{"compound": "FeAl3", "space_group": "P42/mnm", "system": "(001) surface, 15.7 Å film", "method": "r2SCAN", "ionization potential [eV]": 3.99}
{"compound": "TlPO3 (thallium(I) metaphosphate)", "space_group": "P21/c, no. 14", "system": "(001) surface plane, thickness t = 18.1 Å", "method": "N12", "ionization potential [eV]": 6.43}
{"compound": "Ba3Lu2O6(101) slab", "space_group": "I4/mmm, no. 139", "system": "thickness t = 4.2 Å", "method": "HISS+SOC", "ionization potential [eV]": 5.31}
{"compound": "ThS2 (thorium(IV) sulfide)", "space_group": "Fm-3m, no. 225", "system": "(311) surface plane, thickness t = 11.9 Å", "method": "PBEsol+SOC", "ionization potential [eV]": 5.39}